{"formula": "elementary step CH₃CH₂OH* → CH₃CH₂O* + H* on CH₂CHCH₂-covered Rh(111) with 3.0 preadsorbed CH₂CHCH₂ per nm²", "case": "supercell area of 1.01 nm²", "xc": "RPBE//rev-vdW-DF2", "remark": "not checked against measurements", "reaction energy relative to isolated adsorbed species, without coadsorbate interactions [eV]": 0.30}
{"formula": "decomposition of NH₃* to NH₂* + H* over Ir(111) in the presence of coadsorbed cyclopentadienyl (Cp) at 1.9 nm⁻²", "case": "supercell area of 1.61 nm²", "xc": "r2SCAN+rVV10//rev-vdW-DF2", "remark": "not checked against measurements; the layer rearranges into a lower form than its reference; the layer has a lower arrangement that the search missed", "reaction energy relative to isolated adsorbed species, without coadsorbate interactions [eV]": 0.19}